According to DFT-PBEsol, Cd3PrBi2 (P-3m1) has a volume per atom of 26.1 A^3/atom.

At the rev-vdW-DF2 level, 1T-hafnium(IV) sulfide (+2% uniaxial strain along [0001], other dimensions held) shows a direction-averaged hole mass mh (harmonic mean) of 0.751 m_0, an E(ε) − E(0) of 0.762 meV/atom and an axial stress under uniaxial loading (tensile positive) of 0.677 GPa.

At the DFT-r2SCAN level, BaSrScBiO6 (R3) shows a calculated smallest direct gap of 2.454 eV.

At the OFR2 level, Cd2SeTe (Pmmn) shows a N(E) within ~0.2 eV of EF of 0.271 states/eV per atom.

At the DFT (LDA) level, ScAgIn2 (Fm-3m) shows a shear modulus (VRH average) of 20.14 GPa, a Young's modulus (Voigt–Reuss–Hill average) of 55.84 GPa, an elastic stiffness coefficient c11 of 104.2 GPa, an elastic stiffness coefficient c12 of 70.32 GPa, an elastic stiffness coefficient c44 of 22.64 GPa and a Poisson's ratio from the Hill-averaged bulk and shear moduli of 0.386.

At the r2SCAN+rVV10 level, C16H48Ge4Ga2P2 (P-1) shows a volume per atom of 9.8 A^3/atom.

According to r2SCAN+D3(BJ), Na6H4ClF (C2/m) has a conduction-band effective mass of 0.52 m_0.

At the DFT-HSE06 level, FeCo2InN (P4/mmm) (remark: doubtful) shows an elastic stiffness coefficient c44 of 82.67 GPa, a Poisson's ratio from the Hill-averaged bulk and shear moduli of 0.282, a longitudinal sound velocity vl (polycrystalline) of 5.972 km/s, a S-wave velocity of the polycrystalline material of 3.288 km/s and a Debye temperature from elastic constants of 483.1 K.

At the SevenNet-l3i5 (machine-learned potential) level, Sr2Pt3AuSn4 (P-4m2) shows an E_f of -0.75 eV per atom.

According to DFT-HSE06, Mn6CN2 (P-31m) (remark: doubtful) has a volume per atom of 13.2 A^3/atom.

According to DFT-PBEsol, Fe3RhNi8 (C2/m) has a mass density of 9.355 g/cc, a nearest-neighbor distance averaged over all atoms of 2.465 Å, an a-axis lattice constant of 8.661 Å, a b of 4.974 Å, a cell length c of 6.098 Å and a conventional unit cell angle β of 90.43 °.

According to DFT-r2SCAN, PbCdSnTe3 (P3m1) (+2.4% biaxial strain in the (0001) plane) has a volume per atom of 32.4 A^3/atom.